First-principles data

Q: What does TM give for CdZn$_2$S$_3$ (Cmc2$_1$) (remark: doubtful: it includes the strain energy of another functional's geometry)?
A: The enthalpy of formation is -0.70 eV/atom.

Q: What does PET-MAD-S 1.6+D3(BJ) (machine-learned potential) give for NaICl$_6$ (R-3)?
A: The enthalpy of formation is -0.77 eV/atom.

Task: estimate the DFT (LDA) result for ordered PbSe$_{0.75}$Te$_{0.25}$ (R-3m) (remark: doubtful: it includes the strain energy of another functional's geometry).
Answer: enthalpy of formation -0.48 eV/atom

Task: estimate the DFT-PBEsol result for Y$_3$Zn$_2$Al (P4/mmm).
Answer: enthalpy of formation -0.39 eV/atom

Task: estimate the DFT-PBEsol result for Hf$_2$Te (I4/mmm).
Answer: enthalpy of formation -0.36 eV/atom

Q: What does rVV10 give for CaPdZnGe (R3m)?
A: The enthalpy of formation is -0.51 eV/atom.

Task: estimate the PET-OMat-S (machine-learned potential) result for ordered NiGa$_{0.5}$Al$_{0.5}$ (P6$_3$/mmc).
Answer: enthalpy of formation -0.46 eV/atom

Q: What does DFT-PBEsol give for TaWMoAs3 (R3)?
A: The enthalpy of formation is -0.27 eV/atom.